Calculated properties

- Ni/GaAs(110) (single adatom, bare surface): r2SCAN+rVV10 (remark: the adatom is metastable, as it's lower once it enters or rearranges the surface) distance to the nearest Ga atom (at its lowest site) 2.11 Å, height above the clean surface's outermost atom (at its lowest site) 0.73 Å, Bader charge (at its lowest site) 0.00 e, magnitude of its Hirshfeld spin moment (at its lowest site) 0.00 μB